Task: estimate the ωB97M-V//r2SCAN+rVV10 result for the reaction [C6H4N3]* + HfCl4 → Cl* + [C6H4N3]HfCl3 at a full inhibitor layer of benzotriazole (bound by benzotriazole + OH* → C6H4N3* + H2O; 2.1 per nm²), less one molecule per cell, on amorphous SiO₂ with 4.1×10¹⁴ OH/cm² (supercell area of 1.45 nm²) (remark: not checked against measurements; one patch of a glass that a learned potential made; the reference layer relaxed to a lower form; the slab has a lower form).
Answer: adsorbed-product state energy with respect to the isolated reactants -0.39 eV and reaction energy from the separated reactants to the separated products 0.63 eV